Simulation summary

We ran HSE06 on MgRh₂Ni(1 0 0) surface [I4̄m2, #119] (7.5 Å slab) and found that its average DOS within approximately ±0.2 eV of the Fermi level is 0.608 states/eV per atom.

We ran HSE06 on the (110) surface of TaCoCuAl [F-43m] (4.2 Å film) and found that its electron affinity χ is 4.50 eV.

When Zr₂TiSnO₈ [Pmma, #51] is calculated with rigid-ion Morse (force field) (remark: doubtful: the cell and its end members may not have kept one structure), the enthalpy of mixing ΔH_mix from the Pmma end members ZrTiO₄ and ZrSnO₄ is -7.028 meV atom⁻¹.

When a neutral Se vacancy (site 2 of 5) in ordered TiSnS₀.₅Se₃.₅ [P1, #1] (36-atom supercell, elemental reference states) is calculated with r2SCAN+D3(BJ) (remark: doubtful: it includes the strain energy of another functional's geometry), the energy of formation is 0.31 eV.

When Fe₈Si [I4/mmm, #139] is calculated with HISS, the calculated energy band gap is 0.00 eV.

When a two-dimensional (2D) nanosheet of Ta₂Te₂Se is calculated with LDA, the work function Φ is 5.02 eV.

When a Pd atom occupying a Cu lattice site in Cu₂CdGeS₃Te [Cm, #8] (1 out of 8) is calculated with HSE06 (remark: doubtful: it includes the strain energy of another functional's geometry), the energy of substitution is 0.88 eV.

We ran r2SCAN on neutral Zn on the Hf site in ZnHfN₂ [I4̄2d, #122] (32 atoms per supercell) and found that its calculated maximum gap around the Fermi energy is 2.179 eV and its calculated E_gap (HOMO-LUMO) is 0.000 eV.

We ran HSE06 on the (001) surface of Ta2Mo2C3 [C2/m] (5.2 Å film) and found that its average DOS within approximately ±0.2 eV of the Fermi level is 0.378 states/eV per atom.

We ran HSE06 on an In atom occupying a Zn lattice site in copper zinc silicon selenide [I4̄2m, #121] (1 out of 4) and found that its calculated E_gap (HOMO-LUMO) is 0.000 eV.

When the neutral H interstitial in NiMoF₆ [R3̄, #148] (32 atoms per supercell) is calculated with r2SCAN, the displacement d_max of the most displaced host atom is 0.316 Å.

We ran HSE06 on a Fe atom occupying a Sn lattice site (site 2 of 4) in HfSn₄S₂Se₈ [P3m1, #156] (1 out of 12) and found that its total spin moment per cell is 2 μ_B and its maximum spin magnetic moment on a single atom is 2.953 μ_B.

We ran r2SCAN on MnNi₃Zn₂(101̄0) surface [P3̄m1, #164] (3.5 Å slab) and found that its surface energy γ is 2.01 J/m2.

When ordered Mg₀.₅Hg₀.₅Te₀.₅Se₀.₅ [Pm, #6] is calculated with PET-OMAD-S (machine-learned potential), the average volume per atom is 30.6 Å3/atom.

We ran PBEsol on ZrSnS₄ [Imma, #74] and found that its electron effective mass is 0.29 m_0.

We ran r2SCAN on In8SeS3 [Cm] and found that its average DOS within approximately ±0.4 eV of the Fermi level is 0.222 states/eV per atom, its frequency of the highest optical mode at Γ in the computed cell is 187.5 cm^-1 and its enthalpy of mixing ΔH_mix from the Cmcm end members In₂Se and In₂S is 2.855 meV atom⁻¹.

We ran HISS on Zr₂TiZn₃(1 0 1) surface [P4/mmm, #123] (6.1 Å slab) and found that its work function Φ is 3.72 eV.

We ran HSE06 on an Au atom occupying an Ir lattice site in IrCoCu₂Al₆ [P3m1, #156] (1 out of 4) and found that its average DOS within approximately ±0.4 eV of the Fermi level is 0.187 states/eV per atom.

We ran PBEsol+DMFT on CrMnSb2O8 [Cmmm] (remark: not the ground state) and found that its maximum dynamically screened moment of a d shell in the paramagnetic state is 3.882 μ_B and its largest instantaneous d-shell moment m_inst is 3.954 μ_B.

When a Zr atom occupying a Ti lattice site (7-fold site) in Ti₅Se₄ [I4/m, #87] (1 out of 15) is calculated with MACE-MPA-0 (machine-learned potential), the energy of substitution is -0.01 eV.

We ran PBEsol on ordered Mg₁.₅Cd₀.₅TaPd₉ [I4mm, #107] and found that its formation enthalpy is -0.49 eV/atom.

When a Ge atom occupying a Pb lattice site in Sr₄HgPb₂ [R3̄m, #166] (1 out of 8) is calculated with r2SCAN, the energy of substitution is 0.30 eV.

When AsTe₂(101̄0) surface [P3̄m1, #164] (14.3 Å slab) is calculated with PET-OMat-S (machine-learned potential), the surface energy γ is 0.18 J/m2.

When Cs₂SrZn₂S₄ [C2/m, #12] is calculated with PBEsol (remark: without LO-TO splitting), the ω_max(Γ) is 315 cm^-1.

When a P atom occupying an As lattice site in CaMn₂As₂ [P3̄m1, #164] (1 out of 12) is calculated with LDA, the total spin moment per cell is 0.002 μ_B and the maximum spin magnetic moment on a single atom is 4.209 μ_B.

When a neutral native Bi interstitial in NiIn₆Bi₂ [P31m, #157] (27-atom supercell, elemental reference states) is calculated with r2SCAN (remark: doubtful: the cell, or its vacuum, may be too small for this result), the energy of formation is 0.14 eV.

We ran r2SCAN0 on a neutral As vacancy (site 2 of 5) in Al₆As₅Sb [Pm, #6] (24 atoms per supercell) (remark: doubtful: a missing or small moment may come from starting with too little spin, or none) and found that its total spin moment per cell is 0.000 μ_B and its maximum spin magnetic moment on a single atom is 0.000 μ_B.

We ran PBEsol on a S atom occupying a Se lattice site in ordered Mg₀.₅Cd₀.₅Se [P4̄m2, #115] (1 out of 16) and found that its calculated maximum gap around the Fermi energy is 1.441 eV and its calculated E_gap (HOMO-LUMO) is 1.441 eV.

We ran PBEsol on Ru₁₁Rh₃ [P3m1, #156] and found that its average DOS within approximately ±0.4 eV of the Fermi level is 0.928 states/eV per atom.

We ran PET-OMat-S (machine-learned potential) on ordered Sr₂Pd₃ZnAl₃.₅Ga₀.₅ [I4̄2m, #121] and found that its average volume per atom is 20.7 Å3/atom.

We ran r2SCAN on Rb2TlP [Amm2] and found that its average volume per atom is 38.1 Å3/atom.

We ran r2SCAN on Au2Ni3Sn2 [R-3m] and found that its formation enthalpy is -0.05 eV/atom.